Simulation summary

| formula | case | functional | ionization energy [eV] |
|---|---|---|---|
| hexagonal-diamond Ge | (0001) facet, 13.4 Å film, hydrogen-capped | DFT (PBEsol) | 4.21 |